Calculated properties

## diamond cubic Si (Fd-3m), Pt on Si's site next to Se on Si's site, net spin 0 μB at charge +2 and 1 μB at charge +1
HISS results
remark: such barriers missed their lab check, and real ones can be far lower
nonradiative electron capture barrier in the Marcus approximation, charge state +2 before capture: 1.30 eV
ΔEb for hole capture, q = +1 (classical, from potential energy curves along the configuration coordinate): 0.10 eV
hole capture barrier from Marcus theory (initial charge state +1): 0.11 eV